| Formula | Symmetry | Case | Functional | Remark | Result |
|---|---|---|---|---|---|
| the gas-phase reaction P(OMe)3 → P(OMe)2 + OMe | - | - | CCSD(T)//PBE0-D3(BJ) | not checked against measurements | DH_298 (bond dissociation enthalpy) 390.9 kJ mol⁻¹ |
| (110) surface of tantalum carrying 4.9 Cl per nm² on the terrace | - | etch step *TaCl3 + *Cl → TaCl4(g) (the Ta is an adatom, and takes Cl from the terrace), surface area of 1.23 nm² per cell | r2SCAN+rVV10 | not checked against measurements; a higher saddle may lie on the way; the open-shell product is less sure | max_(i<j) (E$_{j}$ − E$_{i}$) along the reaction path, including desorption 4.87 eV |
| pseudomorphic Si$_{0.75}$Ge$_{0.25}$(001)-2×1 on the Si lattice (−1.0% strain), with co-adsorbed H on sites surrounding the reaction site | - | reaction B2H6(g) → BH3* + BH3(g) (dissociative adsorption) at the two atoms of one dimer (bare Si and bare Si), A = 2.36 nm² per surface cell | r2SCAN+rVV10 | one random arrangement of the alloy | zero-point vibrational energy (ZPVE) correction to the adsorption energy of the reactant before it reacts 0.02 eV; zero-point energy correction to the reaction energy from the separated reactants to the separated products -0.18 eV |
| 4H-silicon carbide | P6$_{3}$mc | $\mathrm{H_{i}}$-$\mathrm{V_{C}}$, 4H polytype, +1 charge state, C site with 4 Si neighbors at 1.89 Å | r2SCAN | such values missed their lab check | initial-state ΔE$_{B}$(C 1s) w.r.t. perfect crystal (avg. of 2 atoms at r = 2.8 Å from defect center, lower-valued of 2 site types at this r) 0.39 eV; C 1s BE(defective) − BE(pristine), initial state only, 2-atom mean for the higher-valued of 2 kinds of site at 2.8 Å from the defect centre 0.62 eV; initial-state ΔE$_{B}$(C 1s) w.r.t. perfect crystal (avg. of 2 atoms at r = 3.0 Å from defect center, lower-valued of 2 site types at this r) 0.74 eV; initial-state C 1s core-level binding energy shift relative to the pristine crystal for an atom 3.0 Å from the defect center (higher value of 2 inequivalent site types at that distance) 0.81 eV; defect-induced change in the 1s binding energy of one carbon atom 3.1 Å from the center of the defect (initial-state model, relative to the perfect crystal) 0.82 eV; defect-induced change in the 1s binding energy of one carbon atom 3.5 Å from the center of the defect (initial-state model, relative to the perfect crystal) 0.43 eV |
| one Cu atom on free-standing monolayer 1H-MoSe2 with O in place of one Se of the upper face | - | where it lands from above | r2SCAN+rVV10 | - | Bader effective charge of Cu, positive for electron loss 0.41 e; local magnetic moment on the Cu atom from Hirshfeld partitioning 0.31 Bohr magnetons; net magnetic moment (spin) 1 Bohr magnetons; d$_{min}$(Cu–O) 2.01 angstrom; d$_{min}$(Cu–Se) 2.41 angstrom; d$_{min}$(Cu–Mo) 2.71 angstrom |
| amorphous mixed oxide of indium, gallium and zinc in the atomic proportions 5:1:6 | - | O atom (of a hydroxyl; neighbours In at 2.13 Å (which has 5 O), In at 2.21 Å (5 O), In at 2.47 Å (6 O); H at 1.006 Å; 1.01 Å from the defect) at an O vacancy holding two H (charge +2; as one H on metal and a hydroxyl; the missing O was bonded to 3 In; nearest metals In at 2.0 Å, In at 2.3 Å, In at 2.6 Å, In at 2.9 Å and In at 3.3 Å) | r2SCAN ΔSCF | a learned potential made the glass; without the cell's charged background, about 0.2 eV higher per unit of positive charge | O 1s core-level shift (CLS) from the mean O binding energy in the pristine film 1.71 eV |
| gas-phase dissociation triaz → (CH3)2CHNN + NiPr | - | parent molecule: the neutral radical of the 1,3-diisopropyltriazenido ligand | ωB97M-V//ωB97X-D3(BJ) | not checked against measurements | 0 K bond dissociation energy 1.68 eV |
| low quartz (silica) | - | $\mathrm{O_{i}}$-$\mathrm{Hf_{Si}}$, charge -1, spin 1/2, about C1 symmetry, nucleus: Si with 4 O at 1.59 to 1.63 Å, 2.96 Å from the atom with the most spin | r2SCAN on HSE06 geometries | the isotropic part lacks core polarization | ²⁹Si a$_{iso}$ 1.32 MHz; b(²⁹Si) (A∥ = a + 2b) -0.42 MHz |
| silicon (Si) | - | $\mathrm{Au_{Si}}$-$\mathrm{Al_{Si}}$, charge -1, spin 1/2, about Cs symmetry, nucleus: Si with 4 Si at 2.36 Å, 3.82 Å from the atom with the most spin, mean of 2 alike | r2SCAN on HSE06 geometries | the isotropic part lacks core polarization | ²⁹Si a$_{iso}$ -26.3 MHz; b(²⁹Si) (A∥ = a + 2b) -4.18 MHz |
| hydroxylated hexagonal La2O3(0001), with 10.0 OH per nm² | - | N atom (in C6H16HfN2; bonded to 2 C and Hf; one of 2 alike) of the adsorbed product of the step O-H* + O-Hf(NEtMe)3* → (O)2Hf(NEtMe)2* + HNEtMe (earlier: Hf(NEtMe)4 binds at O-H and loses NEtMe as HNEtMe), coverage 0.83 per nm² | r2SCAN ΔSCF on r2SCAN+rVV10 geometries | its lab check passed, but had no case like this; one of several forms of this termination; the surface is metastable, as it has a lower form; the product may have lower forms; a little less sure, as it converged slowly | N 1s BE (vs. E$_{vac}$ of the adsorbate-free surface, one-point calibration to experiment) 400.97 eV |
| gaseous MoOCl(OtBu) | - | name: (tert-butoxo)chlorooxomolybdenum | ωB97X-D3(BJ) | - | q$_{Hirshfeld}$(Mo) 0.73 e; partial charge (Hirshfeld) of the lone O on central Mo -0.35 e; q$_{Hirshfeld}$(Cl) -0.27 e; Hirshfeld charge on the tert-butoxide ligand -0.11 e; unpaired spin population on molybdenum from Hirshfeld analysis 1.81; integrated spin density on the monoatomic O ligand of the central Mo (Hirshfeld partitioning) -0.02 |
| CH$_{3}$C(CH$_{2}$)(CH$_{3}$)NH$_{2}$* dissociation to CH$_{3}$C(CH)(CH$_{3}$)NH$_{2}$* + H* at the (111) surface of copper | - | - | harmonic transition-state theory on r2SCAN+rVV10//rev-vdW-DF2 | the same calculation in rev-vdW-DF2 missed its lab check on barriers | log₁₀ of the forward rate constant k$_{f}$ (s⁻¹) at 200 °C 2.8; log₁₀ of the forward rate constant k$_{f}$ (s⁻¹) at 300 °C 4.6; log₁₀ of the forward rate constant k$_{f}$ (s⁻¹) at 400 °C 5.9; base-10 logarithm of the per-site reverse rate constant in s⁻¹ at 300 °C and unit coverages 7.7 |
| FeI$_{2}$(CO)$_{3}$ → FeI$_{2}$(CO)$_{2}$ + CO (gas phase) | - | - | r2SCAN-D4//ωB97X-D3(BJ) | not checked against measurements; a ground state's spin is unsure | 0 K bond dissociation energy 0.87 eV |
| hafnium silicate (HfSiO$_{4}$) | I4$_{1}$/amd | $\mathrm{H_{i}}$-$\mathrm{N_{O}}$, charge 0, C1 symmetry, local vibrational mode: the highest of 3, mainly a stretch of N-H | RPBE at r2SCAN's lattice | - | wave number within the harmonic approximation 3304 cm⁻¹ |
| Si at the Σ5 (310)[001] symmetric tilt grain boundary in bcc Mo | - | one solute atom per 0.78 nm² | r2SCAN | this method missed its lab check | min E$_{seg}$ vs. substitutional solute in bulk Mo (E$_{seg}$ < 0: segregation favored) -0.58 eV |
| reaction Co(CH3CH(CH3)NCHCNCH(CH3)CH3)(iPr-dad)* → Co(iPr-dad)* + CH3CH(CH3)NCHCNCH(CH3)CH3* on Co/Si-terminated CoSi(100) | - | iPr-dad: 1,4-diisopropyl-1,4-diazabutadiene | r2SCAN+rVV10//rev-vdW-DF2 | the same calculation in rev-vdW-DF2 missed its lab check; the energy of spin polarization is rev-vdW-DF2's; the saddle has no imaginary mode on a rigid slab; close to its periodic image, so may depend on the cell's size; the barrier may be too low, as DFT didn't follow the whole path; the slab's lower magnetic state isn't used | E$_{TS}$ − E$_{IS}$, with the adsorbed reactant as initial state 0.88 eV |
| Cu2O | Pn-3m | Ag on Cu's site, with the pure elements as reservoirs | HSE06 | not checked against measurements | formation energy for E$_{F}$ in the middle of the band gap 0.79 eV; ground-state defect charge for E$_{F}$ − E$_{V}$ = E$_{g}$/2 0.00 e; defect formation energy ΔH$_{D}$,q (q = 0, E$_{F}$ = E$_{V}$) 0.79 eV |
| single hydrogen atom at an oxygen vacancy site in amorphous In-Ga-Zn oxide, cation ratio In:Ga:Zn = 10:1:1 | - | - | HISS | a learned potential made the glass; not checked against measurements | σ(ΔE) over sites per H for vacancy filling from H$_{2}$(g), q$_{empty}$ = 0, q$_{filled}$ = +1, E$_{F}$ = E$_{CBM}$ 0.42 eV; σ(ΔE) over sites per H for vacancy filling from H$_{2}$(g), q$_{empty}$ = +2, q$_{filled}$ = +1, E$_{F}$ = E$_{CBM}$ 0.37 eV |
| Si$_{30}$C$_{10}$O$_{55}$H$_{30}$ model of organosilicate glass (SiCOH) with a methyl-to-silicon ratio of 1:3 | - | one CO2 molecule, transition state at a single cell's bottleneck: centre to nearest atom of the empty glass 2.36 Å, shortest guest–glass separation O···H 2.35 Å | r2SCAN+rVV10 | the glass is a bond-switching model; one of the path's saddles is unconfirmed, so the barrier may be too low | sum of the net Bader charges of the molecule's atoms -0.04 e; maximum intramolecular bond length d$_{max}$ 1.168 angstrom; max. atomic displ. (host atoms) 1.38 angstrom; energy cost of deforming the glass 0.47 eV |
| bismuth iridate (Bi$_{2}$Ir$_{2}$O$_{7}$) | Fd$\bar{3}$m | after r2SCAN structural relaxation | LAK + Boltzmann transport with a constant relaxation time | the same calculation in r2SCAN missed its lab check on Hall coefficients for a constant mean free path | weak-field ordinary Hall coefficient at 295 K 3.29 ×10⁻¹⁰ m³/C |
| O in place of one Al atom 4.0 Å below the Al-terminated Al3Ti(110) surface | - | O relaxes off the site | rev-vdW-DF2 | - | height of O relative to the top atomic plane of the clean surface -2.60 angstrom; Δr(O) relative to the lattice site 1.93 angstrom; O–Ti nearest-neighbour distance 1.94 angstrom; O–Al nearest-neighbour distance 2.14 angstrom; AIM atomic charge q_O -1.56 e; maximum host-atom displacement 0.23 angstrom |
| niobium monosulfide (NbS) | P$\bar{6}$m2 | - | PBEsol + Boltzmann transport | the same calculation in r2SCAN missed its lab check | phonon-limited electrical resistivity along a at 295 K 19.9 μΩ-cm; electrical resistivity due to phonon scattering at 295 K, current along c 11.1 μΩ-cm; ρ$_{ph}$,avg at 295 K (average over directions) 15.8 μΩ-cm |
| zinc-blende GeSi | F$\bar{4}$3m | point defect $\mathrm{Br_{Ge}}$, modeled as ordered, charge state q = +1, no phonon scattering by electrons or holes | HSE06 (partly with r2SCAN force constants) + T-matrix and Boltzmann transport | the same calculation in r2SCAN missed its lab check on dopants that give free carriers; rough, as its electronic state depends on the k-points; the real, disordered material conducts heat much less well; rough, as an atom is too loosely held to be harmonic | concentration of defects at which the phonon thermal conductivity at 300 K falls by 10% 8.9e+17 cm^-3; concentration of defects at which the phonon thermal conductivity at 300 K falls by 50% 2e+19 cm^-3 |
| reactant complex for gas-phase abstraction from MoOF$_{4}$ by SiH$_{3}$ to give MoOF$_{3}$ and SiH$_{3}$F | - | spin doublet | ωB97X-D3(BJ) | - | entropy relative to the separated reactants at 298 K and 1 bar -112.9 J/(mol K); r_Mo–Si (extra reactant–reactant bond) 3.16 angstrom; MBO(Mo–Si) for the additional bond between reactants 1 and 2 0.29; overall charge on the first reactant's atoms by Hirshfeld (stockholder) partitioning -0.11 e; total spin population on the atoms of the first reactant 0.24 |